Calculated properties

| crystal | symmetry | system | theory | remark | result |
|---|---|---|---|---|---|
| CaZn2GaSi | - | thin film exposing the (100) face, ~8 Å thick, indexed on the ordered crystal's axes, outermost Ca replaced by La | DFT-HSE06 | doubtful | density of states within about 0.2 eV of the Fermi level 0.155 states/eV per atom |
| orthorhombic TlHgAsS3 | Cmce | - | TM | - | calculated widest gap near the Fermi level 1.317 eV; calculated gap between filled and empty levels 1.317 eV |
| SrCu2SiS4 | I-42m | - | DFT-PBEsol | doubtful | mean electron mass 0.50 electron masses |
| rhombohedral Y2InP | R-3m | - | r²SCAN+SOC | - | energy of formation -1.2 eV per atom |
| MoFe2Pt3 | P4/mmm | - | OFR2 | doubtful: it includes the strain energy of another functional's geometry | energy of formation -0.3 eV per atom |
| triclinic Mo2ZnO4 | P-1 | neutral molybdenum monovacancy (site 2 of 2), pure-element reservoirs, 42-atom supercell | DFT-PBEsol | - | defect formation energy 1.0 eV |
| Mg4NiZn | Fmmm | Au substituting for Zn, 1 in 4 | optB88-vdW | - | density of states within about 0.4 eV of the Fermi level 0.413 states/eV per atom |
| Nb3Ru5B2 | P4/mbm | P substituting for B, 1 in 8 | MACE-MPA-0 (machine-learned potential) | - | substitution energy 0.3 eV |
| BaSn3O4 | P-62c | - | RS-DDH | - | calculated widest gap near the Fermi level 2.894 eV; calculated gap between filled and empty levels 2.894 eV |
| tetragonal Cs2NiPdC4N4Br2 | I4/mmm | - | DFT (LDA) | - | largest spin moment on one atom 1.444 μB |
| tetragonal Ta2Nb | I4/mmm | (100) surface, film 9.8 angstroms in thickness | r²SCAN+SOC | - | calculated band gap 0.0 eV |
| orthorhombic HRhS2 | Pmn21 | 2D sheet, 3-layer stack | HSE06+D3 | - | electron affinity 4.5 eV |
| trigonal TiTa3Co7Cu | P3m1 | substitutional iron on the cobalt site (next to 6 Co), 1 out of 21 | DFT-r2SCAN | doubtful | substitution energy 0.2 eV |
| orthorhombic Ag2In3Bi | Fmm2 | - | DFT-r2SCAN | - | lattice constant a 5.806 Å; lattice constant b 9.818 Å; lattice constant c 9.999 Å |
| BaCaCu2Si2 | P-3m1 | (11-20) surface, 6.1 Å film | DFT-HSE06 | - | calculated band gap 0.0 eV |
| monoclinic ScBi2SbTe6 | Pm | substitutional selenium on the tellurium site (site 1 of 6), 1 out of 24 | TM | doubtful: it includes the strain energy of another functional's geometry | substitution energy -0.4 eV |